{"compound": "In2CrTiF8", "space_group": "P-1", "system": "(-111) surface, ending in F over F and F", "method": "r²SCAN+U+rVV10", "Cr magnetic moment (topmost sites, within atomic spheres) [μ_B]": 3.04, "Ti magnetic moment (topmost sites, within atomic spheres) [μ_B]": 0.02}
{"compound": "Ba₂La₂NiTe₂O₁₂", "space_group": "R3̄", "system": "(011̄2) slab, terminated by LaO over O", "method": "r²SCAN+U", "Ni magnetic moment (topmost sites, within atomic spheres) [μ_B]": 1.64}
{"compound": "Ni2MnAl", "space_group": "Fm-3m", "system": "(111) surface, ending in half a plane of Mn over Ni", "method": "r2SCAN meta-GGA", "Mn magnetic moment (topmost sites, within atomic spheres) [μ_B]": 4.00, "Ni magnetic moment (topmost sites, within atomic spheres) [μ_B]": 0.42}
{"compound": "LaFeGe₃", "space_group": "I4mm", "system": "(100) slab, terminated by LaFeGe₃ over LaFeGe₃", "method": "r2SCAN meta-GGA", "Fe magnetic moment (topmost sites, within atomic spheres) [μ_B]": 2.69}
{"compound": "TiVF₆", "space_group": "Fm3̄m", "system": "(210) slab, terminated by F (out of TiVF₄) over half a layer of F, TiVF₃ (out of TiVF₄) and 2 F", "method": "r²SCAN+U", "V magnetic moment (topmost sites, within atomic spheres) [μ_B]": 2.13}
{"compound": "Nb5Mn4P4", "space_group": "I4/m", "system": "(110) surface, ending in half a plane of Nb over Nb and P", "method": "r2SCAN meta-GGA", "Mn magnetic moment (topmost sites, within atomic spheres) [μ_B]": 2.67}
{"compound": "CuMnVO₄", "space_group": "Cmcm", "system": "(010) slab, terminated by half a layer of O over Cu, V, 2 O, 2 Mn, 2 O, V, Cu and 4 O", "method": "r²SCAN+U", "Mn magnetic moment (topmost sites, within atomic spheres) [μ_B]": 4.16}
{"compound": "TaVO₄", "space_group": "P2/c", "system": "(010) slab, terminated by 2 O over V", "method": "r²SCAN+U", "V magnetic moment (topmost sites, within atomic spheres) [μ_B]": 1.43}
{"compound": "CoSF", "space_group": "P2/m", "system": "(110) surface, ending in F over S", "method": "r2SCAN meta-GGA", "Co magnetic moment (topmost sites, within atomic spheres) [μ_B]": 2.34}
{"compound": "CeTeCl", "space_group": "Pnma", "system": "(101) slab, terminated by CeTe over Te", "method": "r²SCAN+rVV10", "Ce magnetic moment (topmost sites, within atomic spheres) [μ_B]": 1.01}
{"compound": "YMnRuSi₂", "space_group": "I4̄m2", "system": "(001) slab, terminated by half a layer of Y over Si", "method": "r2SCAN meta-GGA", "Mn magnetic moment (topmost sites, within atomic spheres) [μ_B]": 3.05}
{"compound": "Fe3Co4Si", "space_group": "I4/mmm", "system": "(001) surface, ending in half a plane of FeSi over 2 Co", "method": "r2SCAN meta-GGA", "Fe magnetic moment (topmost sites, within atomic spheres) [μ_B]": 3.12, "Co magnetic moment (topmost sites, within atomic spheres) [μ_B]": 1.81}
{"compound": "Sr2CoSbO6", "space_group": "C2/m", "system": "(111) surface, ending in 2 O over O", "method": "r²SCAN+U", "Co magnetic moment (topmost sites, within atomic spheres) [μ_B]": 2.69}
{"compound": "Mn5Fe3", "space_group": "Cmmm", "system": "(221) surface, ending in Mn5Fe3 over Mn5Fe3", "method": "r2SCAN meta-GGA", "Fe magnetic moment (topmost sites, within atomic spheres) [μ_B]": 2.75}
{"compound": "ZnMn₂F₆", "space_group": "P4₂/mnm", "system": "(100) slab, terminated by 3 F over ZnMn₂", "method": "r²SCAN+U", "Mn magnetic moment (topmost sites, within atomic spheres) [μ_B]": 4.13}
{"compound": "Cr₃N₂", "space_group": "R3̄c", "system": "(011̄2) slab, terminated by half a layer of Cr over N", "method": "r2SCAN meta-GGA", "Cr magnetic moment (topmost sites, within atomic spheres) [μ_B]": 2.53}